Calculations on a free-standing (-111) film of 6 cation layers cut from monoclinic (P21/c) ZrO2 (bare, doped with 2 Lu for Zr and 1 O vacancy per 44 Å² cell, dopants in the second cation layer) with LDA on r²SCAN+rVV10 geometries (remark: the same calculation in r2SCAN+rVV10 missed its lab check; includes a move of the O vacancy to the surface) yield an energy change on moving Lu from the film's middle to the site, negative if favorable of -0.626 eV per Lu.